DFT results

decomposition of chemisorbed or physisorbed CCHCHCHCHC to surface-bound CCHCHCCHC and H on Al/Ru-terminated RuAl(110)
functional: RPBE//rev-vdW-DF2
remark: not checked against measurements
reaction energy (each species adsorbed separately): 0.22 eV

CH2CHCC(a) → CHCHCC(a) + H(a) on the Rh(100) facet
functional: RPBE//rev-vdW-DF2
remark: not checked against measurements
reaction energy (each species adsorbed separately): 0.03 eV